Simulation summary

We ran GGA-PBEsol on a neutral vacant Cr site in sodium chromate (Na$_{2}$CrO$_{4}$) (space group I$\bar{4}$2m, tetragonal) (28-atom cell, from the pure elements) and found that its E$_{form}$ is 14.7 eV.